{"formula": "AuPd4", "sg": "I4/mmm", "xc": "r2SCAN+SOC", "density of electronic states g(E) within roughly 0.2 eV on either side of the Fermi level [states/eV per atom]": 1.186}
{"formula": "Ge2Zn3O5", "sg": "Cm", "xc": "DFT-PBEsol", "calculated VBM–CBM gap [eV]": 2.01}